{"compound": "TiV2O7", "space_group": "Pa-3", "method": "HSE", "calculated band gap [eV]": 3.5}